Relaxed structures from a DFT study of a regular Si-O bond near the interface of SiO2 on Si(001)

They can include metastable forms and reference structures, such as a clean host or a free molecule. Learned potentials proposed many of the starting structures, and made any amorphous part.

A reaction's end (ClH7O86Si166), relaxed in HSE06:
260
Lattice="12.1738 0 0 0 12.1738 0 -0.3008 0.1299 29.8115" pbc="T T T"
O 0.969 8.326 0.033
O 5.979 6.078 0.13
Si 9.374 11.259 0.134
O 3.82 1.372 0.254
Si 2.463 8.952 0.417
O 10.434 10.109 0.513
Si 2.268 0.918 0.566
Si 4.489 5.557 0.647
Si 5.298 1.911 0.726
Si 7.466 6.623 0.691
Si 11.729 7.681 0.656
Si 7.131 10.569 0.654
Si 11.91 3.909 0.765
Si 9.565 3.292 0.928
O 9.874 0.323 1.028
Si 2.328 10.978 1.704
Si 3.523 7.342 1.835
Si 10.915 9.435 1.947
Si 6.121 0.073 1.952
Si 1.12 2.432 1.97
Si 12.105 5.872 2.006
Si 7.21 8.592 1.953
Si 4.825 3.738 2.079
Si 8.418 4.975 2.059
Si 9.663 1.399 2.243
Si 0.523 10.415 3.185
Si 4.178 11.556 3.164
Si 2.925 3.143 3.327
Si 1.772 6.643 3.272
Si 5.328 8.011 3.252
Si 9.045 9.093 3.349
Si 6.644 4.287 3.422
Si 10.252 5.559 3.405
Si 7.809 0.688 3.456
Si 11.588 1.78 3.465
Si 3.549 1.221 4.57
Si 1.131 8.548 4.557
Si 4.754 9.802 4.643
Si 10.88 3.679 4.702
Si 2.369 4.918 4.732
Si 5.994 6.181 4.65
Si 8.445 10.96 4.685
Si -0.045 12.108 4.737
Si 7.205 2.485 4.8
Si 9.656 7.345 4.777
Si 1.784 0.611 6.024
Si 5.332 1.835 6.026
Si 4.205 5.531 6.046
Si 11.527 7.973 6.029
Si 2.933 9.155 5.984
Si 6.596 10.368 6.02
Si 9.067 3.075 6.084
Si 0.523 4.307 6.052
Si 7.801 6.737 6.066
Si 10.263 11.556 6.057
Si 9.669 1.23 7.4
Si 1.144 2.456 7.369
Si 4.777 3.677 7.383
Si 8.43 4.904 7.415
Si -0.071 6.136 7.394
Si 3.568 7.354 7.384
Si 7.205 8.56 7.415
Si 10.88 9.756 7.425
Si 2.358 10.967 7.385
Si 5.985 12.196 7.381
Si 7.821 0.639 8.731
Si 11.494 1.859 8.74
Si 2.956 3.08 8.738
Si 10.27 5.523 8.747
Si 1.753 6.726 8.748
Si 4.172 11.575 8.748
Si 6.601 4.272 8.755
Si 5.389 7.939 8.769
Si 9.042 9.145 8.773
Si 0.531 10.397 8.759
Si -0.077 0.057 10.113
Si 3.559 1.248 10.088
Si 7.229 2.458 10.108
Si 10.896 3.693 10.1
Si 2.371 4.898 10.108
Si 5.987 6.091 10.127
Si 9.635 7.304 10.13
Si 1.122 8.549 10.088
Si 4.784 9.768 10.113
Si 8.434 11 10.096
Si 5.388 1.848 11.44
Si 11.476 7.927 11.448
Si 2.946 9.139 11.434
Si 10.256 11.63 11.448
Si 1.742 0.666 11.474
Si 9.06 3.101 11.454
Si 0.565 4.275 11.463
Si 4.17 5.493 11.511
Si 7.813 6.676 11.5
Si 6.608 10.401 11.454
Si 5.994 0.055 12.819
Si 9.677 1.301 12.814
Si 4.802 3.638 12.843
Si -0.038 6.101 12.795
Si 3.532 7.347 12.838
Si 7.184 8.55 12.771
Si 10.829 9.769 12.753
Si 2.33 10.965 12.753
Si 1.182 2.485 12.885
Si 8.44 4.857 12.903
Si 5.371 7.982 14.148
Si 8.984 9.204 14.099
Si 0.498 10.327 14.07
Si 4.136 11.558 14.114
Si 7.825 0.757 14.152
Si 11.492 1.903 14.205
Si 10.351 5.499 14.164
Si 1.737 6.691 14.227
Si 3.043 3.015 14.279
Si 6.576 4.225 14.269
Si 9.7 7.388 15.396
Si 8.362 11.07 15.418
Si -0.101 12.15 15.404
Si 5.97 6.165 15.469
Si 1.063 8.543 15.526
Si 4.767 9.789 15.526
Si 3.587 1.102 15.611
Si 10.922 3.714 15.631
Si 2.499 4.898 15.591
Si 7.148 2.399 15.744
Si 7.929 6.603 16.635
Si 10.279 11.421 16.696
Si 1.776 0.1 16.791
Si 11.25 8.433 16.813
Si 2.833 9.352 16.804
Si 6.43 10.936 16.753
Si 8.887 3.572 16.885
Si 0.684 4.324 16.925
Si 5.532 1.053 16.984
Si 4.303 5.581 16.995
O 8.294 5.082 17.115
O 10.724 9.923 17.184
O 2.324 10.819 17.301
O 0.392 5.77 17.616
H 4.789 4.348 17.682
H 10.045 0.101 17.889
O 7.832 7.645 17.884
O 3.069 8.415 18.136
O 6.863 10.166 18.146
O 1.266 0.768 18.182
O 1.058 3.345 18.176
O 9.229 3.139 18.426
O 11.348 7.85 18.355
Si 4.136 7.293 18.647
Si 7.011 8.69 18.796
Si 11.714 6.353 18.851
Si 1.583 2.087 19.038
O 10.369 5.499 19.02
O 5.527 8.079 18.951
Si 4.617 1.352 19.2
O 3.194 2.171 19.24
H 11.529 9.265 19.502
Si 9.662 4.171 19.607
O 4.372 12.029 19.815
O 3.729 6.646 20.085
O 5.63 2.146 20.183
O 0.423 6.412 20.178
O 7.829 8.849 20.176
Cl 11.836 10.242 20.3
O 0.768 1.976 20.433
O 10.761 3.427 20.487
O 8.398 4.651 20.457
H 2.188 11.021 20.582
O 6.071 5.741 20.82
O 7.995 1.483 21.091
Si 3.507 11.413 21.062
O 10.569 0.893 21.154
Si 11.526 2.207 21.179
O 8.676 11.164 21.161
Si 4.675 6.355 21.375
Si 6.545 2.038 21.512
Si 7.258 4.933 21.543
H 1.581 8.863 21.515
Si 8.112 9.697 21.526
Si 9.095 0.453 21.671
Si 0.531 6.926 21.703
O 4.225 10.129 21.72
O 1.71 8.003 21.921
O 6.713 3.523 22.121
O 11.26 7.523 22.093
O 3.355 0.377 22.204
O 5.017 7.697 22.192
O 4 5.231 22.317
O 6.723 9.772 22.328
O 9.2 9.013 22.479
O 5.86 1.082 22.635
O 0.854 5.642 22.619
Si 5.229 9.239 22.602
O 11.773 2.666 22.709
O 7.767 5.818 22.797
Si 4.342 1.145 23.219
O 3.911 2.69 23.191
O 9.983 4.595 23.227
Si 10.357 8.206 23.228
O 9.026 0.551 23.287
Si 3.896 4.24 23.585
Si 11.011 3.52 23.852
Si 8.942 5.642 23.89
O 9.675 7.053 24.143
Si 1.109 5.296 24.169
O 11.267 9.128 24.208
O 4.987 9.408 24.202
O 2.486 4.501 24.314
O 11.299 0.247 24.476
Si 9.852 0.948 24.606
O 4.244 0.452 24.686
O -0.063 4.32 24.722
O 5.066 4.527 24.671
O 10.113 2.532 24.754
O 1.152 6.663 25.009
O 1.697 12.002 24.961
O 4.804 7.051 25.175
O 8.398 5.082 25.294
Si 5.434 8.506 25.474
O 7.057 8.503 25.631
Si 0.224 12.151 25.613
Si 11.181 9.36 25.818
Si 3.085 12.275 25.762
O 9.075 0.464 25.914
Si 4.957 5.607 25.871
O 9.595 9.415 26.104
O -0.237 10.73 26.276
Si 1.13 7.362 26.461
O 2.266 8.511 26.508
O 0.323 1.292 26.593
O 11.875 8.12 26.613
Si 8.083 9.265 26.633
O 2.913 1.386 26.741
O 3.293 11.001 26.726
Si 7.756 5.062 26.766
O 3.7 5.206 26.78
O 6.291 5.731 26.759
O 7.482 10.756 26.83
O 4.813 8.989 26.892
O 7.459 3.547 27.22
Si 8.297 12.1 27.201
Si 3.314 9.48 27.262
Si 1.565 1.914 27.475
O 1.757 3.534 27.637
O 1.401 6.188 27.563
O 7.289 1.033 27.783
Si 2.489 4.991 27.814
O 8.732 5.872 27.779
O 8.181 8.469 28.033
Si 7.291 2.509 28.434
O 9.336 11.731 28.382
Si 8.741 7.151 28.805
O 3.002 9.391 28.849
O 1.287 1.204 28.905
H -0.168 4.273 29.167
H 6.043 10.484 29.225
O 5.898 2.587 29.27
O 3.162 5.17 29.279
O 10.264 7.422 29.349
O 8.558 2.807 29.383

A reaction's end (ClH7O86Si166), relaxed in HSE06:
260
Lattice="12.1738 0 0 0 12.1738 0 -0.3008 0.1299 29.8115" pbc="T T T"
O 0.969 8.327 0.029
O 5.988 6.077 0.13
Si 9.373 11.257 0.148
O 3.824 1.376 0.256
Si 2.465 8.948 0.418
O 10.438 10.109 0.518
Si 2.273 0.921 0.573
Si 4.498 5.555 0.647
Si 11.727 7.681 0.65
Si 5.301 1.915 0.731
Si 7.473 6.621 0.698
Si 7.132 10.569 0.666
Si 11.916 3.909 0.767
Si 9.571 3.293 0.931
O 9.878 0.324 1.034
Si 2.335 10.978 1.703
Si 3.528 7.34 1.835
Si 6.125 0.078 1.957
Si 1.126 2.435 1.976
Si 12.108 5.875 2.002
Si 7.216 8.591 1.959
Si 10.921 9.433 1.95
Si 4.83 3.741 2.084
Si 8.424 4.975 2.064
Si 9.669 1.402 2.247
Si 0.53 10.415 3.185
Si 4.183 11.558 3.167
Si 2.93 3.146 3.331
Si 1.776 6.645 3.271
Si 5.332 8.011 3.255
Si 6.65 4.289 3.427
Si 10.259 5.564 3.406
Si 9.051 9.096 3.353
Si 7.815 0.692 3.46
Si 11.593 1.784 3.469
Si 3.557 1.224 4.573
Si 1.141 8.551 4.557
Si 4.763 9.805 4.645
Si 10.887 3.685 4.703
Si 2.376 4.923 4.733
Si 6.002 6.185 4.654
Si 8.455 10.965 4.687
Si -0.037 12.11 4.738
Si 7.213 2.489 4.804
Si 9.665 7.35 4.778
Si 1.792 0.613 6.027
Si 5.34 1.839 6.03
Si 4.212 5.535 6.047
Si 11.538 7.979 6.029
Si 2.942 9.159 5.987
Si 6.606 10.374 6.022
Si 9.076 3.082 6.086
Si 0.531 4.313 6.051
Si 7.811 6.744 6.067
Si 10.273 11.563 6.06
Si 9.68 1.24 7.402
Si 1.151 2.462 7.367
Si 4.787 3.683 7.386
Si 8.441 4.913 7.416
Si -0.06 6.142 7.393
Si 3.578 7.357 7.386
Si 7.218 8.568 7.416
Si 10.894 9.762 7.425
Si 2.37 10.971 7.389
Si 5.996 12.202 7.385
Si 7.833 0.649 8.734
Si 11.506 1.868 8.743
Si 2.962 3.087 8.734
Si 10.285 5.529 8.745
Si 6.613 4.284 8.756
Si 1.762 6.731 8.751
Si 5.401 7.946 8.767
Si 9.058 9.152 8.773
Si 0.543 10.401 8.763
Si 4.183 11.582 8.752
Si -0.064 0.065 10.114
Si 3.566 1.26 10.085
Si 7.247 2.474 10.109
Si 10.914 3.704 10.103
Si 2.379 4.902 10.108
Si 6.002 6.105 10.128
Si 9.655 7.31 10.128
Si 1.135 8.554 10.094
Si 4.798 9.771 10.113
Si 8.453 11.009 10.093
Si 5.393 1.878 11.426
Si 2.959 9.149 11.439
Si 6.629 10.402 11.444
Si 1.753 0.672 11.477
Si 9.082 3.11 11.458
Si 0.58 4.28 11.476
Si 4.175 5.517 11.503
Si 7.837 6.681 11.496
Si 11.491 7.927 11.456
Si 10.274 11.636 11.453
Si 6 0.072 12.774
Si 9.698 1.308 12.819
Si 4.807 3.674 12.835
Si -0.022 6.105 12.811
Si 3.541 7.36 12.847
Si 7.228 8.558 12.765
Si 10.842 9.77 12.757
Si 2.34 10.973 12.759
Si 1.188 2.483 12.897
Si 8.469 4.868 12.908
Si 7.813 0.769 14.108
Si 5.408 7.991 14.12
Si 9.021 9.189 14.119
Si 0.509 10.32 14.08
Si 4.162 11.59 14.085
Si 11.512 1.879 14.238
Si 10.37 5.516 14.189
Si 3.049 3.057 14.274
Si 6.59 4.246 14.254
Si 1.738 6.734 14.253
Si 9.865 7.442 15.443
Si 8.371 11.099 15.372
Si -0.085 12.11 15.444
Si 6.02 6.196 15.465
Si 4.818 9.812 15.462
Si 3.621 1.146 15.576
Si 10.939 3.705 15.646
Si 2.496 4.935 15.604
Si 1.1 8.59 15.589
Si 7.127 2.392 15.702
Si 8.04 6.585 16.571
Si 6.469 10.91 16.73
Si 10.234 11.445 16.71
Si 1.839 0.143 16.757
Si 8.87 3.515 16.843
Si 2.934 9.415 16.789
Si 5.54 1.033 16.987
Si 0.672 4.385 16.957
Si 4.345 5.562 16.962
O 8.333 5.05 17.068
Si 11.388 8.598 17.069
O 10.426 9.896 17.223
O 2.555 10.937 17.255
H 4.827 4.317 17.632
O 0.28 5.849 17.626
H 10.015 0.167 17.875
O 8.071 7.573 17.929
O 1.297 0.845 18.124
O 3.328 8.487 18.083
O 6.919 10.063 18.087
O 1.068 3.443 18.242
H 9.693 7.522 18.348
O 9.061 2.981 18.387
O 10.691 7.578 18.407
Si 4.248 7.261 18.598
Si 7.133 8.616 18.774
Cl 0.537 9.292 18.764
Si 11.526 6.194 18.888
O 5.711 7.896 18.922
Si 1.597 2.13 19.034
O 10.31 5.196 19.005
Si 4.609 1.335 19.208
O 3.207 2.201 19.262
Si 9.53 3.928 19.612
O 4.31 12.023 19.827
O 3.758 6.657 20.032
O 5.663 2.083 20.191
O 0.231 6.354 20.188
O 7.933 8.797 20.164
O 0.76 1.945 20.415
O 10.611 3.181 20.493
O 8.317 4.522 20.456
H 2.101 11.036 20.593
O 6.044 5.683 20.846
H 1.798 8.604 21.04
O 8.678 11.118 21.144
Si 3.437 11.398 21.064
O 10.626 0.732 21.243
O 8.027 1.45 21.151
Si 11.528 2.085 21.199
Si 4.645 6.327 21.352
Si 6.55 1.981 21.539
Si 8.097 9.664 21.522
Si 7.217 4.864 21.569
Si 9.109 0.38 21.71
Si 0.46 6.96 21.669
O 1.714 7.961 21.748
O 4.14 10.087 21.692
O 11.246 7.675 22.059
O 3.318 0.344 22.228
O 6.678 3.463 22.171
O 4.976 7.666 22.182
O 6.655 9.754 22.213
O 3.929 5.205 22.266
O 5.837 1.025 22.642
O 0.744 5.711 22.643
O 9.123 9.023 22.57
Si 5.177 9.217 22.561
O 11.792 2.638 22.695
O 7.768 5.778 22.784
Si 4.318 1.119 23.224
O 3.89 2.667 23.179
O 9.977 4.56 23.185
O 9.006 0.45 23.324
Si 10.335 8.233 23.253
Si 3.845 4.224 23.547
Si 11.002 3.488 23.824
Si 8.953 5.61 23.869
O 9.708 7.011 24.114
Si 1.057 5.304 24.167
O 11.244 9.136 24.245
O 4.991 9.406 24.166
O 2.429 4.491 24.258
O 11.295 0.232 24.497
Si 9.84 0.911 24.619
O 5.017 4.537 24.624
O 4.23 0.445 24.699
O 10.083 2.502 24.708
O -0.101 4.306 24.713
O 1.131 6.65 25.037
O 1.686 11.992 24.985
O 4.795 7.058 25.151
O 8.416 5.061 25.281
Si 5.427 8.511 25.448
O 7.05 8.511 25.622
Si 0.216 12.147 25.64
Si 4.937 5.607 25.834
Si 3.075 12.274 25.78
O 9.074 0.466 25.943
Si 11.168 9.363 25.857
O 9.581 9.41 26.135
O -0.25 10.733 26.314
Si 1.121 7.362 26.482
O 2.256 8.513 26.508
O 0.315 1.298 26.606
O 11.867 8.12 26.641
Si 8.062 9.266 26.645
O 2.906 1.39 26.749
Si 7.753 5.056 26.747
O 3.68 5.212 26.749
O 6.282 5.711 26.707
O 3.286 11.004 26.748
O 7.464 10.759 26.838
O 4.804 8.994 26.866
O 7.461 3.546 27.218
Si 8.285 12.098 27.22
Si 3.31 9.476 27.262
Si 1.56 1.92 27.485
O 1.754 3.541 27.637
O 1.402 6.195 27.587
O 7.281 1.035 27.798
Si 2.493 4.994 27.812
O 8.713 5.883 27.761
O 8.149 8.466 28.043
Si 7.291 2.516 28.441
O 9.326 11.722 28.393
Si 8.732 7.15 28.803
O 3.011 9.373 28.85
O 1.286 1.212 28.915
H -0.163 4.271 29.168
H 6.048 10.487 29.233
O 5.899 2.6 29.276
O 3.188 5.165 29.266
O 10.259 7.426 29.34
O 8.561 2.814 29.384
